compound & space group & case & method & remark & result \\
\hline
ordered In₀.₂₅Al₀.₇₅P & P4̄3m & substitutional strontium impurity at the aluminum site, alloy with an ordered atomic arrangement & DFT (r2SCAN) & - & Q_Bader(Sr), q = 0 1.42 e; Q_Bader(Sr), q = -1 1.41 e \\
SrF₂(111) & - & top Sr atom (originally bonded to 7 F) carrying 1 NH2 (the surface has 1 F fewer), surface area of 1.29 nm² per cell & r2SCAN+rVV10 & - & Bader atomic charge of Sr 1.70 e; total ligand charge by Bader partitioning -0.81 e; outward relaxation of the Sr atom 0.01 Å; minimum Sr-surface bond length 2.47 Å; number of unbroken bonds between the Sr atom and the surface 6 \\
ZrSiO4 & I41/amd & Sr on Si's site & DFT (r2SCAN) & this charge state isn't settled & Q_Bader(Sr), q = +4 1.64 e; Q_Bader(Sr), q = +3 1.63 e; Q_Bader(Sr), q = +2 1.60 e; Q_Bader(Sr), q = +1 1.60 e \\
ordered In₀.₁₂₅Al₀.₈₇₅N & Cm & substitutional strontium impurity at the aluminum site, ordered compound, not a random alloy, Wyckoff site 2a, 4 × N at d_avg = 1.91 Å & DFT (r2SCAN) & - & Q_Bader(Sr), q = -1 1.40 e \\